Computed values

Crystal; Space group; System; Method; Lowest optical phonon at the zone centre (negative if imaginary) [cm⁻¹]
As3B2Ga2Sb; #160; in the unit cell of Ga2B2P3Sb; DFT-r2SCAN; 48.34